Simulation summary

formula, space group, system, theory, density of states within about 0.4 eV of the Fermi level [states/eV per atom]
rhombohedral InGa₂BAs₄, R3m, "In-site Hg, 1 in 4", HSE12s, 0.077
Ge3Si6C, Imm2, "neutral C-on-Ge antisite (site 2 of 3), 50-atom cell", DFT (LDA), 0.064
orthorhombic Ti₃MoZn₂, Cmmm, -, optB88-vdW, 0.892
tetragonal iron disilicide, P4/mmm, -, optB88-vdW, 0.455